## palladium ditelluride, 2D slab, both in-plane lattice constants changed by +2%
LDA+SOC results
hole mass (harmonic mean over directions): 0.889 m_e

## aluminum orthophosphate tridymite in P6_3mc, biaxially strained by +2.4% in the (0001) plane
PBE results
mean electron mass: 0.58 electron masses